{"compound": "V2MnIr9", "space_group": "P4/mmm", "method": "DFT-r2SCAN", "remark": "not the ground state", "elastic constant C13 [GPa]": 221.5, "elastic constant C33 [GPa]": 520.2, "elastic constant C44 [GPa]": 248.8, "largest spin moment on one atom [μB]": 3.664, "Poisson's ratio (Hill average)": 0.236, "longitudinal speed of sound in a polycrystal [km/s]": 5.641}
{"compound": "CdLiBN2", "space_group": "I-4m2", "method": "DFT-HSE06", "elastic constant C13 [GPa]": 69.72, "elastic constant C33 [GPa]": 155.1, "elastic constant C44 [GPa]": 12.05, "Poisson's ratio (Hill average)": 0.380, "longitudinal speed of sound in a polycrystal [km/s]": 5.585, "transverse speed of sound in a polycrystal [km/s]": 2.460}
{"compound": "AlTa3", "space_group": "P4/mmm", "system": "at the lattice parameters of V3Al", "method": "DFT-PBEsol", "elastic constant C13 [GPa]": 343.0, "elastic constant C33 [GPa]": 534.7, "elastic constant C44 [GPa]": 154.4, "Poisson's ratio (Hill average)": 0.354, "longitudinal speed of sound in a polycrystal [km/s]": 5.876, "transverse speed of sound in a polycrystal [km/s]": 2.795}
{"compound": "Zn3Mg3S4Se2", "space_group": "P3m1", "method": "DFT-PBEsol", "elastic constant C13 [GPa]": 42.08, "elastic constant C33 [GPa]": 110.2, "elastic constant C44 [GPa]": 16.18, "Poisson's ratio (Hill average)": 0.348, "longitudinal speed of sound in a polycrystal [km/s]": 5.098, "transverse speed of sound in a polycrystal [km/s]": 2.462}
{"compound": "MnRuLaSi2", "space_group": "I-4m2", "method": "DFT-r2SCAN", "elastic constant C13 [GPa]": 81.98, "elastic constant C33 [GPa]": 159.8, "elastic constant C44 [GPa]": 97.29, "largest spin moment on one atom [μB]": 3.218, "orbital moment of the most magnetic element [μB]": 0.022, "Poisson's ratio (Hill average)": 0.233}
{"compound": "AlPt2Cd", "space_group": "P4/mmm", "system": "at the lattice parameters of MgPt2Al", "method": "DFT-PBEsol", "elastic constant C13 [GPa]": 197.4, "elastic constant C33 [GPa]": 284.8, "elastic constant C44 [GPa]": 85.90, "Poisson's ratio (Hill average)": 0.374, "longitudinal speed of sound in a polycrystal [km/s]": 4.512, "transverse speed of sound in a polycrystal [km/s]": 2.024}